First-principles data

H substituting for O in Ni2GeO4 (Fd-3m) (1 in 16) was studied in r²SCAN, where its net spin magnetization integrated over the cell equals 15 Bohr magnetons and its maximum local spin moment equals 1.683 Bohr magnetons.

Within LDA, a substitutional As impurity at the Te site (As<sub>Te</sub>) (site 1 of 5) in tetragonal Pb<sub>6</sub>SnSe<sub>2</sub>Te<sub>5</sub> (I4mm, #107) (10% As) (remark: doubtful) is found to have a net spin magnetization integrated over the cell of 0.295 Bohr magnetons and a maximum local spin moment of 0.223 Bohr magnetons.

Within r2SCAN+D3(BJ)-ATM, Bi substituting for Te (site 4 of 4) in Zn2SeTe (P3m1) (1 in 12) (remark: doubtful: the moment doesn't fit the electron count, so bands are partly filled on this k-mesh) is found to have a net spin magnetization integrated over the cell of 0.556 Bohr magnetons and a maximum local spin moment of 0.108 Bohr magnetons.

Within optB88-vdW, the neutral Te self-interstitial (Te<sub>i</sub>) in trigonal MgMnTeO<sub>6</sub> (P312, #149) (27-atom cell) (remark: not the ground state) is found to have a net spin magnetization integrated over the cell of 6.999 Bohr magnetons and a maximum local spin moment of 2.388 Bohr magnetons.